First-principles data

compound; system; functional; remark; σ_surf along the 5.06 Å cell vector (tension-positive convention) [N/m]; surface stress perpendicular to the 5.06 Å cell edge (tensile positive) [N/m]; shear surface stress along the 5.06 Å cell edge (absolute value) [N/m]
freestanding Hf0.5Zr0.5O2 membrane with (010) faces and 6 cation layers, derived from the polar oIII polymorph (Pca2_1); polar axis c, Hf and Zr in alternate planes, with 1 × (O replaced by 2 F) on each face per 27 Å² cell; r2SCAN+rVV10; not checked against measurements; -1.26; 1.01; 0.71